grain boundary diffusion of Ru along the Σ5 (310)[001] symmetric tilt grain boundary in fcc Rh by r²SCAN (remark: this method missed its lab check; may depend on the cell's width) -> diffusion barrier of the Ru interstitial or interstitialcy along [1-30] 0.50 eV
Ru diffusion along the coincidence-site-lattice interface between Mo(110) and Ti-terminated TiN(111), 14:13 coincidence cell, rotation angle 0.8°, TiN strained by 0.2% and -2.7% by PBEsol (remark: the same calculation in r2SCAN missed its lab check; an idealized interface; may depend on the cell's width) -> diffusion barrier of the Ru interstitial or interstitialcy along [-111] 1.31 eV, diffusion barrier of the Ru interstitial or interstitialcy along [1-12] 1.31 eV